Simulation summary

crystal  functional  remark  log10 of the forward rate constant in s⁻¹ at 200 °C  log10 of the forward rate constant in s⁻¹ at 300 °C  log10 of the forward rate constant in s⁻¹ at 400 °C  log10 of the reaction probability per incident gas molecule at 300 °C
the reaction Hf(CH3O)(MeCp)2(CH3)* → Hf(cyclo[C(CH2)CHCHCHCH])(CH3O)(MeCp)(CH3)* + H* on Hf/N-terminated HfN(100)  harmonic transition-state theory on r²SCAN+rVV10//rev-vdW-DF2  the same calculation in rev-vdW-DF2 missed its lab check on barriers  2.0  3.7  4.9  0.0